Computed values

Ga2InNSb2 (Imm2, No. 44)
functional: HSE06
density of states within about 0.2 eV of the Fermi level: 0.034 states/eV per atom
shear modulus (Hill average): 38.17 GPa
Young's modulus (Hill average): 96.89 GPa
Poisson's ratio (Hill average): 0.269
longitudinal speed of sound in a polycrystal: 4.468 km/s
transverse speed of sound in a polycrystal: 2.511 km/s

CdAl5 (P-1, No. 2)
functional: AM05
remark: doubtful: the cells may differ in a second way, such as a distortion that only some of them made, so their differences needn't come from the stated change
density of states within about 0.2 eV of the Fermi level: 0.343 states/eV per atom